Simulation summary

Formula; System; Method; Remark; Harmonic free energy of adsorption at 10 Pa (200 °C) [eV]; Harmonic free energy of adsorption at 10 Pa (300 °C) [eV]; Harmonic free energy of adsorption at 10 Pa (400 °C) [eV]
Al(iPr-amd)I2 adsorbed on Al/Cu-terminated η2-CuAl(001) (axes b < c < a); iPr-amd: N,N'-diisopropylacetamidinate; r2SCAN+rVV10//rev-vdW-DF2; "the same calculation in rev-vdW-DF2 missed its lab check on binding energies; some starts fell apart, so it may be short-lived"; -0.47; -0.14; 0.18
HMe-amd adsorbed on Al-terminated Ni2Al3(10-11); HMe-amd: N,N'-dimethylacetamidine; optB88-vdW//rev-vdW-DF2; the same calculation in rev-vdW-DF2 missed its lab check on binding energies; -1.11; -0.78; -0.46